First-principles data

r2SCAN+rVV10 gives P4/mmm NbRu(101) on R-3m RbLaSe2(10-14) a minimum atom–atom distance between film and substrate of 2.72 Å and a dipole-induced potential shift at the interface of 1.44 eV.